{"formula": "Si(110) covered with hydrogen except at the reacting site", "case": "band of the antisymmetric Si-H stretch of SiH3 bonded to Si (one mode per cell) at the reacting site after the step Si2H6(g) → Si2H5* + H* (at two bonded surface atoms (bare Ge and bare Ge)), slab model with a cell area of 1.3 nm²", "xc": "PBEsol", "remark": "not checked against measurements; the product may have lower forms; rough, from few k-points", "in-plane IR intensity per cell (x + y) [km/mol]": 86}
{"formula": "clean AlAs(110)", "case": "band of the bend of AsH bonded to three Al (the lower in wavenumber of 2 such; one mode per cell) at the reacting site after the step AsH2C(CH3)3(g) → AsHC(CH3)3* + H* (at two bonded surface atoms (bare Al and bare As)), slab model with a cell area of 1.4 nm²", "xc": "rev-vdW-DF2", "remark": "not checked against measurements; the product may have lower forms", "IIR per cell (E ⊥ surface) [km/mol]": 0.0}
{"formula": "hydroxylated m-HfO2(-111) surface (OH coverage: 2.3 nm⁻² terminal, 2.3 nm⁻² bridging)", "case": "band of the O-H stretch of weakly hydrogen-bonded OH bonded to Hf (the higher in wavenumber of 2 such; one mode per cell) at the reacting site after the step O-H* + HfI4 → O-HfI3* + HI, slab model with a cell area of 1.3 nm²", "xc": "PBEsol", "remark": "not checked against measurements; the product may have lower forms", "IIR per cell (E ⊥ surface) [km/mol]": 16}
{"formula": "amorphous SiO2 surface model (OH coverage = 4.1 nm⁻²)", "case": "band of the O-H stretch of hydrogen-bonded OH bonded to Si (the highest in wavenumber of 3 such; one mode per cell) at the reacting site before the step O-H* + SiMe3Cl → O-SiMe3* + HCl, slab model with a cell area of 1.5 nm²", "xc": "PBEsol", "remark": "not checked against measurements; one small patch, and a learned potential made the glass", "IIR per cell (E ⊥ surface) [km/mol]": 7.7}
{"formula": "bare Cu(111) surface", "case": "band of the symmetric C-H stretch of CH2 bonded to C and S (one mode per cell) at the reacting site after the step EtSH → SEt* + H* (EtSH dissociates at a bond to H), slab model with a cell area of 0.9 nm²", "xc": "rev-vdW-DF2", "remark": "not checked against measurements; the product may have lower forms", "IIR per cell (E ⊥ surface) [km/mol]": 0.2}
{"formula": "β-Si3N4(0001) with surface densities of 6.0 nm⁻² for NH2 and 6.0 nm⁻² for NH", "case": "band of the Si-N stretch of NH2 bonded to Si (mixed with the motion of the slab's own bonds; one mode per cell) at the reacting site after the step N-H* + HfCp(NMe2)3 → N-Hf(C5H5)(NMe2)2* + HNMe2, slab model with a cell area of 1.5 nm²", "xc": "PBEsol", "remark": "not checked against measurements; the product may have lower forms", "IIR per cell (E ⊥ surface) [km/mol]": 6.7}
{"formula": "NH2/H-terminated AlN(10-10) (one NH2 on each surface Al, one H on each surface N)", "case": "band of the skeletal bend at N bonded to two C and Hf (mixed with the rock of CH3 bonded to C; antisymmetric Hf-N stretch of N bonded to two C and Hf; one mode per cell) at the reacting site after the step N-H* + Hf(NEtMe)4 → N-Hf(NEtMe)3* + HNEtMe, slab model with a cell area of 0.9 nm²", "xc": "PBEsol", "remark": "not checked against measurements; the product may have lower forms", "IIR per cell (E ⊥ surface) [km/mol]": 0.9}
{"formula": "hydroxylated α-Al2O3(0001) surface with 15.3 bridging OH groups per nm²", "case": "band of the O-H stretch of OH bonded to two Al (the higher in wavenumber of 2 such; 2 modes per cell) at the reacting site before the step O-H* + HfCl4 → O-HfCl3* + HCl, slab model with a cell area of 1.4 nm²", "xc": "rev-vdW-DF2", "remark": "not checked against measurements", "IIR per cell (E ⊥ surface) [km/mol]": 20}
{"formula": "bare Ru(0001) surface", "case": "band of the in-plane vibration of H bonded to three Ru (the lower in wavenumber of 2 such; one mode per cell) at the reacting site before the step NMe2* + H* → HNMe2 (earlier: HNMe2 dissociates at a bond to H), slab model with a cell area of 1.0 nm²", "xc": "rev-vdW-DF2", "remark": "not checked against measurements", "IIR per cell (E ⊥ surface) [km/mol]": 0.0}
{"formula": "H/Si0.5Ge0.5(100)-(2×1) with two H per dimer (one on each atom)", "case": "band of the umbrella of CH3 bonded to Si (3 modes per cell) at the reacting site after the step Si-H* + SiMe3(NMe2) → Si-SiMe3* + HNMe2, slab model with a cell area of 1.2 nm²", "xc": "r2SCAN+rVV10", "remark": "not checked against measurements; this method's intensities are noisy on Si and Ge, and weak ones by twofold or more; one random arrangement of the alloy; the product may have lower forms", "IIR per cell (E ⊥ surface) [km/mol]": 5.9}
{"formula": "(000-1) face of 4H-SiC with each surface carbon capped by a single hydrogen atom", "case": "band of the C-H stretch of CH bonded to three Si (12 modes per cell), slab model with a cell area of 1.0 nm²", "xc": "PBEsol", "remark": "not checked against measurements; rough, from few k-points", "in-plane IR intensity per cell (x + y) [km/mol]": 0.0}
{"formula": "otherwise H-covered Ge(110)", "case": "band of the bend of GeH bonded to three Ge (4 modes per cell) at the reacting site after the step PH3(g) → PH2* + H* (at two bonded surface atoms (bare Ge and bare Ge)), 1.4 nm² cell", "xc": "rev-vdW-DF2", "remark": "not checked against measurements; the product may have lower forms", "IIR per cell (E ⊥ surface) [km/mol]": 2.2}
{"formula": "diamond(111) with one C–H bond at each surface C atom", "case": "band of the symmetric C-H stretch of CH3 bonded to Si (3 modes per cell) at the reacting site after the step C-H* + SiMe3(NMe2) → C-SiMe3* + HNMe2, slab model with a cell area of 0.9 nm²", "xc": "PBEsol", "remark": "not checked against measurements; the product may have lower forms", "IIR per cell (E ⊥ surface) [km/mol]": 16}
{"formula": "amorphous InGaZnO4 surface model (OH coverage = 6.9 nm⁻²)", "case": "band of the bend of OH bonded to Ga (the higher in wavenumber of 2 such; one mode per cell), slab model with a cell area of 1.2 nm²", "xc": "r2SCAN+rVV10", "remark": "not checked against measurements; one small patch, and a learned potential made the glass", "IIR per cell (E ⊥ surface) [km/mol]": 21}
{"formula": "GaN(0001) with 0.75 ML NH2 and 0.25 ML NH3 on the top-layer Ga atoms", "case": "band of the torsion of NH2 bonded to Ga (mixed with the Ga-N stretch of NH2 bonded to Ga; the 2nd highest in wavenumber of 4 such; 2 modes per cell), slab model with a cell area of 1.0 nm²", "xc": "rev-vdW-DF2", "remark": "not checked against measurements; the slab has an unscreened polarization field", "IIR per cell (E ⊥ surface) [km/mol]": 0.1}